DFT-r2SCAN run on tetragonal LaNiY₂ (P4/mmm, No. 123) finished: nickel electric field gradient (EFG) asymmetry parameter = 0.00, absolute value of the nuclear quadrupole coupling constant of nickel = 6.93 MHz, highest zero-field quadrupole resonance frequency of the Ni nuclei = 3.47 MHz
DFT-r2SCAN run on cubic Al₂HgSe₄ (Fd-3m, No. 227) finished: selenium electric field gradient (EFG) asymmetry parameter = 0.00